L12 Pt3In, -1.6% biaxial strain in the (111) plane
functional: revPBE
remark: doubtful: it includes the strain energy of another functional's geometry
energy relative to the unstrained cell: 31.87 meV/atom

Sn2Ge3Si3 (space group Cm), +1.2% uniaxial strain along [100]
functional: GFN1-xTB (tight binding)
energy relative to the unstrained cell: 1.058 meV/atom
uniaxial stress, positive in tension: 1.131 GPa

cubic LiDyPd4 (space group F-43m), -2.25% biaxial strain in the (001) plane
functional: PET-OMat-S (machine-learned potential)
energy relative to the unstrained cell: 7.189 meV/atom
mean in-plane stress, positive in tension: -3.058 GPa

Sn2HgSeTe2 (space group P-3m1), -1.5% biaxial strain in the (0001) plane
functional: PBE
remark: doubtful
energy relative to the unstrained cell: 2.596 meV/atom

diamond (carbon), -3% uniaxial strain along [001], other dimensions held
functional: vdW-DF-cx
energy relative to the unstrained cell: 17.07 meV/atom
uniaxial stress, positive in tension: -32.32 GPa

wurtzite ZnO (space group P63mc), +2.4% uniaxial strain along [0001], other dimensions held
functional: LDA
energy relative to the unstrained cell: 4.744 meV/atom
uniaxial stress, positive in tension: 5.606 GPa

rhombohedral ordered Si0.5Ge0.25Sn0.25 (space group R3m), -2.4% biaxial strain in the (0001) plane
functional: MACE-MPA-0 (machine-learned potential)
energy relative to the unstrained cell: 11.55 meV/atom
mean in-plane stress, positive in tension: -3.190 GPa

monoclinic silver plumbite (Ag2PbO2) (space group C2/c), -1.5% biaxial strain in the (001) plane
functional: CHGNet 0.3.0 (machine-learned potential)
energy relative to the unstrained cell: 0.802 meV/atom
mean in-plane stress, positive in tension: -0.440 GPa

orthorhombic ordered Mg0.75Zn0.25O (space group Cmmm), -0.8% uniaxial strain along [010]
functional: PBE
energy relative to the unstrained cell: 0.402 meV/atom
uniaxial stress, positive in tension: -1.527 GPa

trigonal scandium(III) oxide (Sc2O3) (space group P-3m1), +2.4% uniaxial strain along [11-20]
functional: PBEsol
energy relative to the unstrained cell: 0.457 meV/atom
uniaxial stress, positive in tension: 0.853 GPa

tetragonal ordered K0.5Na0.5GaTe2 (space group I422), +1% uniaxial strain along [110]
functional: MACE-MPA-0 (machine-learned potential)
energy relative to the unstrained cell: 0.229 meV/atom
uniaxial stress, positive in tension: 0.221 GPa

cotunnite hafnium dioxide, -2% biaxial strain in the (010) plane
functional: LDA
energy relative to the unstrained cell: 13.12 meV/atom
mean in-plane stress, positive in tension: -11.32 GPa

trigonal ordered Sn0.25Si0.75O2 (space group P3), +3% biaxial strain in the (0001) plane
functional: PET-OMAD-S (machine-learned potential)
energy relative to the unstrained cell: 5.465 meV/atom
mean in-plane stress, positive in tension: 2.303 GPa

rhombohedral cadmium dichloride (CdCl2) (space group R-3m), +2% uniaxial strain along [11-20]
functional: PET-OMat-S+D3(BJ) (machine-learned potential)
energy relative to the unstrained cell: 1.296 meV/atom
uniaxial stress, positive in tension: 0.804 GPa

orthorhombic CuH2AsO4 (space group Pna2_1), -1.5% uniaxial strain along [010], other dimensions held
functional: PBE
energy relative to the unstrained cell: 0.309 meV/atom
uniaxial stress, positive in tension: -0.591 GPa

Hf3ZrN4 (space group Cmmm), +0.75% biaxial strain in the (001) plane
functional: MACE-MPA-0 (machine-learned potential)
energy relative to the unstrained cell: 1.833 meV/atom
mean in-plane stress, positive in tension: 3.272 GPa

tetragonal Mn2CoAu (space group P4/mmm), +3.6% shear strain between [110] and [001]
functional: CHGNet 0.3.0 (machine-learned potential)
remark: not the ground state
energy relative to the unstrained cell: 2.098 meV/atom
shear stress: 1.365 GPa

orthorhombic ordered Ta0.5Nb0.5N (space group Imm2), +3% uniaxial strain along [001], other dimensions held
functional: MACE-MPA-0 (machine-learned potential)
energy relative to the unstrained cell: 19.43 meV/atom
uniaxial stress, positive in tension: 18.45 GPa

monoclinic Mg4ZnCdO6 (space group Pm), -1% biaxial strain in the (001) plane
functional: MACE-MPA-0 (machine-learned potential)
energy relative to the unstrained cell: 2.056 meV/atom
mean in-plane stress, positive in tension: -3.220 GPa

TiSnS4 (space group P-3m1), +2.4% biaxial strain in the (0001) plane
functional: PBE+D3(BJ)
energy relative to the unstrained cell: 10.93 meV/atom
mean in-plane stress, positive in tension: 3.551 GPa

orthorhombic GeSi2O6 (space group C222), +2% uniaxial strain along [100], other dimensions held
functional: optB88-vdW
energy relative to the unstrained cell: 3.254 meV/atom
uniaxial stress, positive in tension: 3.635 GPa

tetragonal WSnO4 (space group P4/mmm), +1.2% biaxial strain in the (110) plane
functional: PET-OMAD-S (machine-learned potential)
energy relative to the unstrained cell: 4.784 meV/atom
mean in-plane stress, positive in tension: 5.834 GPa

ZnAl2O4 spinel (space group Fd-3m), -2.4% biaxial strain in the (001) plane
functional: rigid-ion Morse (force field)
energy relative to the unstrained cell: 8.276 meV/atom
mean in-plane stress, positive in tension: -6.123 GPa

GaAlP2 (space group Cm), -2.25% uniaxial strain along [010], other dimensions held
functional: PBE
energy relative to the unstrained cell: 5.447 meV/atom
uniaxial stress, positive in tension: -3.654 GPa

monoclinic magnesium metasilicate (MgSiO3) (space group C2/m), +1.5% uniaxial strain along [010]
functional: rigid-ion Morse (force field)
energy relative to the unstrained cell: 2.026 meV/atom
uniaxial stress, positive in tension: 4.226 GPa

orthorhombic ZrTaNbN3 (space group Amm2), -0.75% uniaxial strain along [100]
functional: PET-OMat-S (machine-learned potential)
energy relative to the unstrained cell: 0.900 meV/atom
uniaxial stress, positive in tension: -3.453 GPa

MnCo7 (space group P4/mmm), +2% biaxial strain in the (110) plane
functional: MEAM (force field)
energy relative to the unstrained cell: 9.088 meV/atom
mean in-plane stress, positive in tension: 6.303 GPa

rhombohedral In5Cl9 (space group R-3c), +2.4% biaxial strain in the (0001) plane, other dimensions held
functional: PBEsol
energy relative to the unstrained cell: 2.700 meV/atom
mean in-plane stress, positive in tension: 0.731 GPa

alpha-SnO (space group P4/nmm), +1.6% biaxial strain in the (001) plane, other dimensions held
functional: PBE+D3(BJ)
energy relative to the unstrained cell: 4.177 meV/atom
mean in-plane stress, positive in tension: 2.631 GPa

orthorhombic ScZrGa2 (space group Pmmm), +2% biaxial strain in the (001) plane, other dimensions held
functional: MACE-MPA-0 (machine-learned potential)
energy relative to the unstrained cell: 10.24 meV/atom
mean in-plane stress, positive in tension: 4.124 GPa

RuFeBr6, ultrathin sheet, +1.6% biaxial strain in its plane
functional: PET-OMat-S (machine-learned potential)
energy relative to the unstrained cell: 0.099 meV/atom
mean in-plane stress, positive in tension: -0.104 N/m

zinc-blende Si0.5Ge0.5 (space group F-43m), +0.75% biaxial strain in the (001) plane
functional: SevenNet-0 (machine-learned potential)
energy relative to the unstrained cell: 0.871 meV/atom
mean in-plane stress, positive in tension: 0.845 GPa